Calculated properties

Formula & Symmetry & Case & Functional & Remark & Seebeck coefficient S at T = 300 K and doping concentration 1e+18 cm⁻³ [μV K⁻¹] & Seebeck coefficient S at T = 300 K and doping concentration 1e+19 cm⁻³ [μV K⁻¹] & Seebeck coefficient S at T = 300 K and doping concentration 1e+20 cm⁻³ [μV K⁻¹] & Seebeck coefficient S at T = 300 K and doping concentration 1e+21 cm⁻³ [μV K⁻¹] \\
\hline
Cs$_2$Te$_5$ & Cmcm & p-type carriers & r2SCAN+SOC & The undoped crystal's own electrons and holes change the coefficient by 10 μV/K or more up to 10¹⁸ per cm³ at 600 K and up to 10¹⁹ at 900 K, and the second set's often at heavier doping and lower temperature too. Those values, of which some even have their sign reversed, hang on the gap, and on giving electrons and holes the same relaxation time. r2SCAN usually makes a gap too narrow. HSE06 gives these bands a gap of 0.83 eV & 413 & 220 & 75 & 53 \\